Calculated properties

formula	space group	system	functional	remark	result
orthorhombic Ca2IrRhGe4	#38	Ge-site Bi (next to 1 Ge, 2 Ir and 1 Rh), site fraction 1/16	vdW-DF-cx	doubtful: it includes the strain energy of another functional's geometry	substitution energy 0.77 eV
tetragonal HfGaS	#129	neutral antisite Ga on the S sublattice, 24-atom supercell	HSE	-	density of states within about 0.4 eV of the Fermi level 0.234 states/eV per atom
tetragonal SrSc2In3	#123	-	HSE	-	theoretical band gap 0.00 eV
tetragonal ordered In0.8Al0.2Sb	#119	(100) face, t_film = 9.1 Å	DFT-LDA	-	ionization energy 4.76 eV